NaRhS2 (space group P-3m1)
functional: hybrid DFT (HSE06)
shear modulus (Hill average): 40.98 GPa
Young's modulus (Hill average): 104.2 GPa
elastic constant C11: 165.8 GPa
elastic constant C12: 56.30 GPa
elastic constant C13: 39.63 GPa
elastic constant C33: 104.0 GPa

ZrPd3 (space group I4/mmm)
functional: PET-OMat-S (machine-learned potential)
shear modulus (Hill average): 64.58 GPa
Young's modulus (Hill average): 171.0 GPa
elastic constant C11: 216.9 GPa
elastic constant C12: 131.7 GPa
elastic constant C13: 135.0 GPa
elastic constant C33: 219.4 GPa

RbKMg2BiSb (space group Imm2, No. 44)
functional: PET-OMAD-S (machine-learned potential)
shear modulus (Hill average): 12.50 GPa
Young's modulus (Hill average): 31.04 GPa
highest zone-centre vibration of the computed cell: 247.8 cm⁻¹
energy of mixing from RbKMg2Bi2 and RbKMg2Sb2 in the P4mm structure: 1.716 meV/atom
Poisson's ratio (Hill average): 0.241
longitudinal speed of sound in a polycrystal: 2.950 km/s

CoPt8 (space group I4/mmm, No. 139)
functional: MACE-MPA-0 (machine-learned potential)
shear modulus (Hill average): 70.91 GPa
Young's modulus (Hill average): 194.7 GPa
elastic constant C11: 356.9 GPa
elastic constant C12: 183.7 GPa
elastic constant C13: 224.5 GPa
elastic constant C33: 316.9 GPa

La6Mn2InGaS14 (space group P3)
functional: MACE-MPA-0 (machine-learned potential)
remark: not the ground state
shear modulus (Hill average): 23.81 GPa
Young's modulus (Hill average): 61.09 GPa
highest zone-centre vibration of the computed cell: 338.0 cm⁻¹
energy of mixing from La3MnGaS7 and La3MnInS7 in the P63 structure: 1.459 meV/atom
Poisson's ratio (Hill average): 0.283
longitudinal speed of sound in a polycrystal: 4.135 km/s

MnFe3Pt2Al6 (space group I4mm, No. 107)
functional: PET-OMat-S (machine-learned potential)
shear modulus (Hill average): 73.15 GPa
Young's modulus (Hill average): 191.7 GPa
highest zone-centre vibration of the computed cell: 378.2 cm⁻¹
energy of mixing from Fe2PtAl3 and Mn2PtAl3 in the P4/mmm structure: 5.027 meV/atom
Poisson's ratio (Hill average): 0.311
longitudinal speed of sound in a polycrystal: 5.641 km/s

RhCo3 (space group Pm-3m, No. 221)
functional: PET-OMat-S (machine-learned potential)
shear modulus (Hill average): 86.55 GPa
Young's modulus (Hill average): 208.9 GPa
elastic constant C11: 181.8 GPa
elastic constant C12: 87.38 GPa
elastic constant C44: 129.8 GPa
Poisson's ratio (Hill average): 0.207

Sr2Ni2As2N (space group C2/m, No. 12)
functional: PET-OMat-S (machine-learned potential)
shear modulus (Hill average): 28.75 GPa
Young's modulus (Hill average): 74.42 GPa
Poisson's ratio (Hill average): 0.294
longitudinal speed of sound in a polycrystal: 4.179 km/s
transverse speed of sound in a polycrystal: 2.256 km/s
elastic Debye temperature: 280.1 K

Hf4Zr2FeAs2 (space group Amm2, No. 38)
functional: PET-OMat-S (machine-learned potential)
shear modulus (Hill average): 60.81 GPa
Young's modulus (Hill average): 157.1 GPa
highest zone-centre vibration of the computed cell: 230.7 cm⁻¹
energy of mixing from Zr6FeAs2 and Hf6FeAs2 in the P-62m structure: 30.45 meV/atom
Poisson's ratio (Hill average): 0.292
longitudinal speed of sound in a polycrystal: 4.399 km/s

BaPdSn (space group P2_13, No. 198)
functional: SevenNet-0 (machine-learned potential)
shear modulus (Hill average): 4.57 GPa
Young's modulus (Hill average): 13.21 GPa
elastic constant C11: 41.32 GPa
elastic constant C12: 37.87 GPa
elastic constant C44: 8.58 GPa
Poisson's ratio (Hill average): 0.444

Ni3InBi (space group P-6m2, No. 187)
functional: PET-OMat-S (machine-learned potential)
shear modulus (Hill average): 37.29 GPa
Young's modulus (Hill average): 100.6 GPa
elastic constant C11: 166.8 GPa
elastic constant C12: 120.1 GPa
elastic constant C13: 54.32 GPa
elastic constant C33: 212.6 GPa

Ta6PdPt (space group Pm-3)
functional: DFT-PBEsol
shear modulus (Hill average): 98.69 GPa
Young's modulus (Hill average): 259.7 GPa
highest zone-centre vibration of the computed cell: 246.9 cm⁻¹
energy of mixing from Ta3Pt and Ta3Pd in the Pm-3n structure: -2.637 meV/atom
Poisson's ratio (Hill average): 0.316
longitudinal speed of sound in a polycrystal: 4.642 km/s